Calculated properties

We ran HSE06+BSE on BN (F-43m) and found that its refractive index at λ = 589 nm from the Bethe–Salpeter equation is 2.240. In experiments on BN (F-43m), the refractive index is 2.117 (zincblende, visible range). When BaSr3O4 (Pm-3m) is calculated with HSE06+BSE, the refractive index at λ = 589 nm from the Bethe–Salpeter equation is 2.013. When In2SrO4 (Fd-3m) is calculated with HSE06+BSE, the refractive index at λ = 589 nm from the Bethe–Salpeter equation is 2.089. When CuPN2 (I-42d) is calculated with HSE06+BSE, the refractive index at λ = 589 nm from the Bethe–Salpeter equation is 2.442.